Si3H8 adsorbed on Si-terminated tetragonal MoSi2(112) precovered with 16.9 Si per nm², 1.24 nm² cell
functional: RPBE//rev-vdW-DF2
remark: the same calculation in rev-vdW-DF2 missed its lab check on clean surfaces; the surface itself rearranges; the layer rearranges into a lower form than its reference; the layer has a lower arrangement that the search missed
adsorption energy (negative if bound): 0.42 eV
change in adsorption energy from the clean surface (positive if weaker): 0.14 eV

MoO2F* on C-precovered Mo(110), 7.1 C nm⁻², cell cross-section 1.12 nm^2
functional: optB88-vdW//rev-vdW-DF2
remark: the same calculation in rev-vdW-DF2 missed its lab check on clean surfaces; the surface itself rearranges; the layer has a lower arrangement that the search missed; the search may have missed a lower arrangement of the layer; may include a further rebuilding of the surface
adsorption energy (negative if bound): -5.84 eV
change in adsorption energy from the clean surface (positive if weaker): -0.56 eV

Hf(NEt2)4 adsorbed on hydroxylated anatase TiO2(001), with 4.7 terminal OH per nm², coverage 0.39 per nm², intact
functional: HSE06-D3//r2SCAN+rVV10
remark: not checked against measurements; the gap nearly closes, so it's sensitive to the cell and method; the real surface's reconstruction is left out; at best metastable, as a reacted form is lower in r2SCAN+rVV10
adsorption energy (negative if bound): -1.22 eV

TiCl4 on 1 ML H-capped 4H-SiC(000-1) (one H atop each top C), intact molecule, surface coverage 1.02 nm^-2
functional: rev-vdW-DF2//r2SCAN+rVV10
remark: not checked against measurements; the gap nearly closes, so it's sensitive to the cell and method
adsorption energy (negative if bound): -0.39 eV

InCp adsorbed on amorphous InGaZnO4 with 6.9 OH per nm², intact molecule, surface coverage 0.86 nm^-2
functional: rev-vdW-DF2//r2SCAN+rVV10
remark: not checked against measurements; partly dissociated, with a bond stretched by over 18%; one small patch, and a learned potential made the glass; the surface is metastable, as it has a lower form
adsorption energy (negative if bound): -0.74 eV

HCl on the bare gold (111) surface, intact molecule, surface coverage 0.86 nm^-2
functional: rev-vdW-DF2
remark: the same calculation in r2SCAN+rVV10 missed its lab check; the real surface's reconstruction is left out
adsorption energy (negative if bound): -0.19 eV

HexSH adsorbed on amorphous SiO2 with 2.1 OSiMe3 and 2.1 OH per nm², intact molecule, surface coverage 0.69 nm^-2
functional: rev-vdW-DF2//r2SCAN+rVV10
remark: not checked against measurements; one small patch, and a learned potential made the glass; the surface is metastable, as it has a lower form
adsorption energy (negative if bound): -0.61 eV

AsH3 on Si(100)-(2×1) with each dimer atom capped by a single Cl, intact molecule, surface coverage 0.85 nm^-2
functional: rev-vdW-DF2//r2SCAN+rVV10
remark: not checked against measurements
adsorption energy (negative if bound): -0.13 eV

Co(Me-amd)2 adsorbed on Co(0001), Me-amd: N,N'-dimethylacetamidinate
functional: RPBE//rev-vdW-DF2
remark: the same calculation in rev-vdW-DF2 missed its lab check
adsorption energy (negative if bound): 0.11 eV
formation energy (against Co(s), CH4(g), NH3(g) and H2(g)): 12.36 eV

HI adsorbed on Si-terminated CoSi2(111)
functional: rev-vdW-DF2
remark: this method missed its lab check; some starts fell apart, so it may be short-lived
adsorption energy (negative if bound): -0.30 eV

HCHO(ads) on β-Si3N4(0001), surface termination 6.0 NH2/nm² + 6.0 NH/nm², intact molecule, surface coverage 0.67 nm^-2
functional: RPBE-D3//r2SCAN+rVV10
remark: not checked against measurements; at best metastable, as a reacted form is lower in r2SCAN+rVV10
adsorption energy (negative if bound): -0.39 eV

H2 adsorbed on Al-terminated θ-CuAl2(001) precovered with 4.8 N(CH3)2 per nm², 1.46 nm² cell
functional: r2SCAN+rVV10//rev-vdW-DF2
remark: the same calculation in rev-vdW-DF2 missed its lab check on clean surfaces; the surface itself rearranges; the search may have missed a lower arrangement of the layer
adsorption energy (negative if bound): -0.04 eV
change in adsorption energy from the clean surface (positive if weaker): 0.00 eV